| formula | symmetry | case | functional | d(H–Si) at the defect (64-atom host supercell, 1 k-point) [Å] | net integrated spin magnetization [μ_B] |
|---|---|---|---|---|---|
| cubic BAs | F4̄3m, No. 216 | Si atom occupying a B lattice site paired with an interstitial H atom, defect charge 0, point group C3v | DFT (r2SCAN) | 1.522 | 0 |